Simulation summary

Formula  Space group  System  Theory  Remark  Result
gas-phase ion-pair formation e⁻ + acac → CH3C(O)CHCO⁻ + CH3⁺ + e⁻  -  parent molecule: the neutral radical of the acetylacetonato ligand  B2GP-PLYP-D3(BJ)//ωB97X-D3(BJ)  not checked against measurements  thermodynamic energy threshold E_thr at 0 K 10.12 eV
the reaction 1/2 Co2(CO)8(g) + 4 SiH2I2(g) → CoSi2(s) + 2 SiI4(g) + 4 CO(g) + 4 H2(g)  -  -  RPBE//rev-vdW-DF2  this method missed its lab check, putting depositions too far uphill  ZPE-uncorrected reaction energy (electronic energies only) 1.66 eV; ΔG at 200 °C with each gas at 1 bar -1.68 eV; ΔG at 300 °C with each gas at 1 bar -2.30 eV; ΔG at 400 °C with each gas at 1 bar -2.93 eV
amorphous SiO2 with 4.1 F per nm²  -  ligand transfer F* + SiCl2(CH3)2 → Cl* + SiFCl(CH3)2, which hands Cl to a top Si atom (originally bonded to 3 O and 1 F), 1.45 nm² cell  r²SCAN+rVV10  this method missed its lab check on barriers; one patch of a glass that a learned potential made  reaction barrier with respect to the adsorbed reactant 1.89 eV; energy of the TS referenced to the separated reactants 1.34 eV; barrier for the reverse step, starting from the adsorbed products 1.52 eV; E_a,overall (largest rise from any state to a later one, incl. desorption) 1.89 eV
alpha-LiBi  -  -  RPBE  not checked against measurements  Fermi surface area (both spin channels included) 29.4 Å⁻²; ⟨v_F⟩ 13.9 ×10⁵ m/s; N(E_F) 0.345 states/(eV atom)
model 2 of the a-SiO₂/a-InGaZnO₄ interface with a nearby O vacancy and added S  -  in the amorphous InGaZnO₄, 6.6 Å away from interface 1  TASK  one site in one model; one charge is only metastable; the glass itself may hold the carrier; the same calculation in HSE06 missed its lab check  trap energy E_T − E_V for the +1/0 transition, with respect to the a-InGaZnO₄ valence band -0.27 eV
TiAl  #123  one C atom captured by the Al monovacancy, C coordinated by 4 Ti and 1 Al  r²SCAN  run without spin, though r2SCAN would give the crystal moments  energy quantum of the softest of the three localised carbon vibrations with the host held fixed 55 meV; second-lowest of the three local vibrational mode energies of C (host atoms fixed) 81 meV; energy of the highest of the three local vibrational modes of C in a frozen host lattice 81 meV
amorphous In-Ga oxide (In:Ga = 3:1)  -  In atom (with a share of the trapped electrons; neighbours O at 2.20, 2.24 and 2.30 Å; nearest metal In at 2.89 Å; 1.87 Å from the defect) at an O vacancy (charge 0; the missing O was bonded to 4 In; nearest metals In at 1.9 Å, In at 2.1 Å, In at 2.3 Å, In at 3.0 Å and Ga at 3.2 Å)  LAK ΔSCF on r²SCAN geometries  not checked against measurements; a learned potential made the glass; it may ionize in a larger cell  In 3d core-level shift (CLS) from the mean In binding energy in the pristine film -0.52 eV
amorphous InGaZnO₄  -  O atom (of those within 4 Å) whose 1s level changes most at an O vacancy (charge +2)  r²SCAN with a full core hole  such values missed their lab check; a learned potential made the glass; some sites include a lasting rearrangement of the glass  1σ scatter of the O K-edge XAS center-of-gravity shift over 64 sites 0.27 eV; 3-site average of the K-edge NEXAFS centroid shift for O bonded to 2 Ga and 2 Zn, with respect to the same atom in the defect-free cell -0.08 eV; 4-site average of the K-edge NEXAFS centroid shift for O bonded to 2 In and 1 Ga, with respect to the same atom in the defect-free cell -0.21 eV; shift of the centroid of the O K-edge absorption (relative to the same atom without the defect, mean over the 9 sites where it's bonded to 2 In, 1 Ga and 1 Zn) -0.01 eV; 6-site average of the K-edge NEXAFS centroid shift for O bonded to 3 In and 1 Ga, with respect to the same atom in the defect-free cell -0.31 eV; 4-site average of the K-edge NEXAFS centroid shift for O bonded to 3 In and 1 Zn, with respect to the same atom in the defect-free cell -0.08 eV
6-atom bismuth cluster on the (110) surface of molybdenum  -  lowest-energy isomer identified, without surface reaction  GGA-PBEsol  the same calculation in r2SCAN+rVV10 missed its lab check; a larger cell may hold a lower, longer shape  adatom detachment energy (one atom, final state an isolated adatom) 0.14 eV
indium zinc oxide (amorphous, 1 In per 1 Zn)  -  Zn atom (neighbours O at 1.91, 1.96, 1.97 and 2.04 Å; nearest metal In at 2.91 Å; 3.96 Å from the defect) at interstitial H (charge +1; as a hydroxyl; nearest metals In at 2.3 Å, Zn at 2.5 Å, In at 2.6 Å, In at 2.6 Å and In at 2.9 Å)  LAK ΔSCF on r²SCAN geometries  not checked against measurements; a learned potential made the glass; without the cell's charged background, about 0.2 eV higher per unit of positive charge  Zn 2p core-level shift (CLS) from the mean Zn binding energy in the pristine film 0.07 eV
0.25 ML O(hcp)/Ru(0001) in the (2×2) phase  -  reaction MoO2Cl2 → MoO2Cl* + Cl*, 1.01 nm² supercell, gas pressure 10 Pa  transition-state theory on optB88-vdW//r²SCAN+rVV10  r2SCAN+rVV10 missed its lab check on sticking probabilities; an upper limit; no saddle was found  lg(r_net / s⁻¹) per site, competing pathways excluded, T = 150 °C 4.3; lg(r_net / s⁻¹) per site, competing pathways excluded, T = 250 °C 4.2; lg(r_net / s⁻¹) per site, competing pathways excluded, T = 350 °C 4.2; lg(r_net / s⁻¹) per site, competing pathways excluded, T = 450 °C 3.9
an O vacancy in a stack of monoclinic HfO2(010) between TiN(001) electrodes  -  6.5 Å from the electrode's outer plane at interface 1, in the monoclinic HfO2, at a site bonded to 3 Hf, 9.4×10¹³ per cm²  r²SCAN  one site in one model  defect charge state q at the Fermi level of the electrode 0.00 e; Bader electrons gained by the electrode from the defect 0.01; closest Hf-Hf approach across the vacancy 3.25 Å